RbLiCdO2 (C2/m), +2% biaxial strain in the (001) plane by MACE-MPA-0 (machine-learned potential) => average volume per atom 17.6 A^3/atom
CoNiAl2 (Cm) by HSEsol => calculated band gap 0.00 eV
La2Zr2O5S2 (I4/mmm), at 6 GPa by HSE => average volume per atom 17.1 A^3/atom
ordered W0.4Mo0.6 (I4/mmm) by N12 => average volume per atom 15.6 A^3/atom
SnIrF6 (R-3), on the lattice of PbIrF6 by r²SCAN => lowest ω_opt(Γ) (< 0 if imaginary) -389.1 cm-1
TaAg2In (F-43m) by LDA => density of states within about 0.2 eV of the Fermi energy 0.637 states/eV per atom, average band velocity magnitude at EF 3.066 10⁵ m/s
YTi2N3 (P-3m1) by SCAN+rVV10 => density of states within about 0.2 eV of the Fermi energy 0.335 states/eV per atom
MgCdHg2S4 (Pm) by AM05 => directionally averaged hole effective mass (harmonic mean) 0.296 mₑ
Sc6Lu2InS3 (C2/m) by GGA-PBEsol => density of states within about 0.4 eV of the Fermi energy 0.977 states/eV per atom, Voigt–Reuss–Hill shear modulus 33.42 GPa, isotropic Young's modulus in the Voigt–Reuss–Hill (VRH) scheme 86.22 GPa, Voigt-Reuss-Hill Poisson ratio ν_VRH 0.290, polycrystalline P-wave velocity 4.564 km s⁻¹, S-wave velocity of the polycrystalline material 2.483 km s⁻¹
Pb2Sn2SeTe3 (R3m), under biaxial strain of -0.5% in the (0001) plane by HSE => calculated band gap 0.67 eV
CaGe2Ir2 (I4/mmm) by GGA-PBEsol => resistivity ρ at 300 K 25.9 μΩ-cm
Zr6AlN (R-3) by mBEEF => average volume per atom 19.7 A^3/atom
Nb4ZnC2P (P-6m2) by GGA-PBEsol => resistivity ρ at 300 K 27.6 μΩ-cm
Cu2CaGeS4 (I-42m) by GGA-PBEsol => formation energy from the elements -0.77 eV atom⁻¹
vanadium aluminum carbide MAX phase (P63/mmc), [1-100] axis strained uniaxially by +3% by SCAN+rVV10 => density of states within about 0.2 eV of the Fermi energy 0.555 states/eV per atom, E(ε) − E(0) 9.119 meV per atom, σ (uniaxial, tension positive) 8.431 GPa
Ca2Pt2Ga (Immm) by GGA-PBEsol => formation energy from the elements -0.93 eV atom⁻¹
Ga4B2N4AsP (Cm) by GGA-PBEsol => formation energy from the elements -0.40 eV atom⁻¹
SnSi5 (I-4m2) by PET-OMAD-S (machine-learned potential) => Voigt–Reuss–Hill shear modulus 37.81 GPa, isotropic Young's modulus in the Voigt–Reuss–Hill (VRH) scheme 97.38 GPa, c11 136.4 GPa, c12 38.07 GPa, c13 57.00 GPa, c33 111.3 GPa
Cs2Sb2OTe3 (P1) by MS0 => average volume per atom 41.4 A^3/atom
NbNiCo4 (F-43m) by GGA-PBEsol => formation energy from the elements -0.08 eV atom⁻¹
Mg3HfTi2N6 (C2/m) by LDA (remark: doubtful: it includes the strain energy of another functional's geometry) => formation energy from the elements -1.73 eV atom⁻¹
RuCo3Al4 (P4/mmm) by SCAN => density of states within about 0.2 eV of the Fermi energy 0.295 states/eV per atom
ZrCu3 (P63/mmc) by GGA-PBEsol => average volume per atom 14.2 A^3/atom
YPdAgGe2 (I-4m2) by PBEsol+SOC (remark: doubtful: it includes the strain energy of another functional's geometry) => formation energy from the elements -0.64 eV atom⁻¹